First-principles data

r2SCAN+rVV10 gives a single Bi adatom on freestanding monolayer graphene with a divacancy edged by 4 alternating N and O dopants (at the top of the penetration barrier) (remark: the spin state depends on the k-mesh; the highest hop lies on one face, not in the crossing) a local magnetic moment on the Bi atom from Hirshfeld partitioning of 0.10 μ_B and a total spin magnetic moment of 1 μ_B.